Calculated properties

* Bi2LaLi2K (P-3m1): DFT (PBEsol) ΔHf -0.71 eV per atom
* C12H12Cl4N2Pt (P-1): rVV10 ΔHf -0.25 eV per atom
* VSTe (P2/m): DFT (r2SCAN) (remark: doubtful: it includes the strain energy of another functional's geometry) ΔHf -0.73 eV per atom
* NiMn4C2As (P-6m2): DFT (PBEsol) ΔHf -0.02 eV per atom
* C23H12F3NO6Se4 (P-1): optB88-vdW (remark: doubtful: it includes the strain energy of another functional's geometry) ΔHf -0.30 eV per atom
* ordered YTa0.5Nb0.5N2O (Pm): DFT (r2SCAN) ΔHf -2.16 eV per atom
* ordered MgHf0.5Zr0.5Sb2 (P2/m): hybrid DFT (HSE06) (remark: doubtful: it includes the strain energy of another functional's geometry) ΔHf -0.49 eV per atom
* MoHfZrN3 (I4mm): WC (remark: doubtful: it includes the strain energy of another functional's geometry) ΔHf -1.39 eV per atom